{"compound": "SiO2 on (001) silicon", "system": "added B atom (bonded to 1 H at 1.39 Å and 3 Si at 2.06 to 2.07 Å; 3.9 Å into the Si from the interface) at B on Si's site with added H (charge 0; 3.5 Å into the Si from the interface) in a stack", "method": "HSE06", "remark": "one small model of the interface", "ground-state intrinsic atomic orbital (IAO) charge on the boron atom [e]": -0.58}